the reactant complex of the gas-phase ligand exchange GaH2(CH3) + BH3 → GaH3 + BH2CH3, singlet by ωB97X-D3(BJ) → B-C distance (bond that the reaction forms) 3.50 Å, B-C Mayer bond order (bond that the reaction forms) 0.00
Si-Si bond cleavage in SiH2(SiH3)-SiH3 (a cluster model of silicon) by F⁻ in aqueous solution, associative pathway, 4 additional explicit waters, etchant concentration 1 mol/L by ωB97M-V/C-PCM//B3LYP-D4 (remark: this method missed its lab check) → Gibbs energy of the product complex relative to the separated reactants (25 °C) -34.4 kJ/mol